Calculated properties

Within r²SCAN+rVV10, the (10-10) rhombohedral Ho<sub>7</sub>PtI<sub>12</sub> surface (R-3) (I termination above I, I, Ho, I, Ho, I, I, Ho and HoPt, from the bulk band edges) (remark: 4f levels left out) is found to have an EA of 3.50 eV.
Within HSE06, the (01-12) rhombohedral ZnRhF<sub>6</sub> surface (R-3) (F termination above 2 F, from the bulk band edges) is found to have an EA of 8.14 eV.
Within HSE06, the (001) monoclinic GaTaO<sub>4</sub> surface (C2/m) (O termination above O and GaO, from the bulk band edges) is found to have an EA of 2.63 eV.
the (10-10) trigonal La<sub>6</sub>FeGe<sub>2</sub>S<sub>14</sub> surface (P3) (half a plane of Fe termination above S, from the bulk band edges) was studied in r²SCAN, where its EA equals 3.58 eV.
The (10-11) surface of Sr2CaO3 (P-3m1) (ending in half a plane of Sr over O and Sr, from the bulk band edges) was studied in r²SCAN, where its EA equals -0.40 eV.
Within r²SCAN+rVV10, the (101̄0) facet of trigonal TbAl₃Cl₁₂ (P3₁12) (terminated by 2 Cl, with 2 Cl (out of TbCl₂), 2 Al, 2 Cl, 2 Cl, 2 Cl and Tb₂Cl₆ beneath, from the bulk band edges) (remark: 4f levels left out) is found to have an EA of 4.03 eV.
Within HSE06, the (001) tetragonal ordered AlAs<sub>0.5</sub>P<sub>0.5</sub> surface (I-42d) (half a plane of Al termination above AsP, from the bulk band edges) is found to have an EA of 3.70 eV.
Within r²SCAN, the (110) tetragonal SrMnSbF surface (P4/nmm) (half a plane of MnF termination above SrSb, from the bulk band edges) is found to have an EA of 2.95 eV.
the (100) wurtz-stannite AgCd<sub>2</sub>GaS<sub>4</sub> surface (S termination above 2 Cd, from the bulk band edges) was studied in HSE06, where its EA equals 4.34 eV.
the (001) orthorhombic BaZnS<sub>2</sub> surface (Pnma) (S termination above Ba, from the bulk band edges) was studied in r²SCAN+rVV10, where its EA equals 3.32 eV.
the (001) monoclinic KYW<sub>2</sub>O<sub>8</sub> surface (O termination above O and O, from the bulk band edges) was studied in r²SCAN, where its EA equals 3.70 eV.
the (100) monoclinic ordered Sr<sub>0.5</sub>Ca<sub>0.5</sub>O<sub>2</sub> surface (C2) (O termination above half a plane of O and SrCa, from the bulk band edges) was studied in r²SCAN, where its EA equals 3.18 eV.